Simulation summary

r2SCAN meta-GGA run on Y3Au2Sn4 [C2/m] finished: imaginary dielectric function ε_2 (interband only) at 0.5 eV = 46, imaginary dielectric function ε_2 (interband only) at 0.75 eV = 41, imaginary dielectric function ε_2 (interband only) at 1 eV = 31, imaginary dielectric function ε_2 (interband only) at 1.25 eV = 21, imaginary dielectric function ε_2 (interband only) at 1.5 eV = 18, imaginary dielectric function ε_2 (interband only) at 2 eV = 17